DFT results

According to ωB97X-D3(BJ), gaseous Nb(O)HEt2⁻ (doublet, rearranged, anion of: diethylhydridooxoniobium) has a Nb partial atomic charge (Hirshfeld) of 0.50 e, an O partial atomic charge (Hirshfeld) of -0.53 e, a Hirshfeld spin on Nb of 0.85 and a Hirshfeld spin on O of -0.01.